Computed values

Calculations on an isolated slab with 6 metal-atom layers built from bulk P21/c Hf0.5Zr0.5O2 in the (-111) orientation (Hf and Zr in alternate planes, 2×1 cell, bare, doped with 1 Si for Hf per 88 Å² cell, dopants in the outermost cation layer) with r2SCAN on r2SCAN+rVV10 geometries (remark: not checked against measurements) yield a Si dopant formation energy with α-cristobalite as the source and m-HfO2 as the sink of 0.979 eV per Si and a change in vacuum-level offset upon doping (face nearer the dopants minus far face) of 0.44 eV.